According to full matrix elements in PBEsol, on HSE06's bands, ZrPbTl2Se4 in C2/c has a hole mobility from full matrix elements of 140 cm²/(V s).
At the full matrix elements in PBEsol, on HSE06's bands level, tetragonal thallium indium ditelluride in I4/mcm shows a hole mobility from full matrix elements of 82 cm²/(V s).
According to full matrix elements in PBEsol, on HSE06's bands, ErCs3Te3 in C2/m has a hole mobility from full matrix elements of 1.7 cm²/(V s).
At the full matrix elements in PBEsol, on HSE06's bands level, RhSbS in P213 (remark: not converged) shows a hole mobility from full matrix elements of 300 cm²/(V s).